First-principles data

We ran r²SCAN on Ti2MnIr2PdAl2 (P-4m2) and found that its cell length a is 4.248 angstrom, its c lattice constant is 6.165 angstrom, its volumetric mass density is 10.38 g/cm³ and its average nearest-neighbor distance ⟨d_NN⟩ is 2.598 angstrom.

We ran vdW-DF-cx on LaPO4 (No. 88) and found that its calculated bandgap is 4.42 eV. When LaPO4 (P21/c) is measured, the band gap is 8.7 eV.

We ran r²SCAN on HfMg2SbO6 (No. 146) and found that its mean atomic volume is 11.5 Å³/atom.

We ran Stillinger-Weber (force field) on Hg2Zn6S6TeSe (No. 44) (+0.8% (001) biaxial strain) and found that its mean atomic volume is 22.7 Å³/atom.

We ran r²SCAN on Mn2CaC2 (No. 70) (FM) and found that its density of states within about 0.2 eV of the Fermi energy is 0.513 states/eV per atom, its spin polarisation near the Fermi level is -19.23 % and its highest spin moment of any atom is 1.458 Bohr magnetons.

We ran r2SCAN+D4 on C8H8N2O2 (No. 15) (at a pressure of 3 GPa) (remark: doubtful) and found that its reciprocal of the direction-averaged inverse hole effective mass is 2.453 m_0.

When In3AuCa (No. 107) is calculated with HSE06, the mean atomic volume is 25.4 Å³/atom.

We ran SevenNet-l3i5 (machine-learned potential) on Mg2ZrCu (P4/mmm) and found that its incompressibility is 67 GPa.